Simulation summary

Crystal & Symmetry & System & Functional & Remark & Calculated band-gap energy [eV] & observed \\
\hline
GeSi3 & P3m1 & -0.8% uniaxial strain along [0001] & GW (G0W0@PBE) & - & 0.84 & - \\
cubic double perovskite Sr2AlSbO6 & - & +1.5% uniaxial strain parallel to [110] & PBE & - & 1.73 & - \\
CrMoO6 & P4mm & on the lattice of WMoO6 & r2SCAN & doubtful & 0.00 & - \\
tetragonal ZrS2 & P42/nmc & - & LDA & - & 0.66 & ZrS2 (P-3m1): band gap 1.68 eV (n-type) \\
cubic CsPbBr3 & Pm-3m & -1.5% uniaxial strain parallel to [110] & r2SCAN & - & 1.99 & - \\
ordered W0.5Mo0.5S2 & - & 2D sheet, biaxially strained in plane by +3% & LDA+SOC & - & 1.18 & - \\
cubic perovskite SrHfO3 & - & - & MS2 & - & 3.98 & band gap 6.1 eV (cubic perovskite) \\
BaSr2MgGe2O8 & P-3m1 & -3% biaxial strain in the (0001) plane & r2SCANh & - & 5.45 & - \\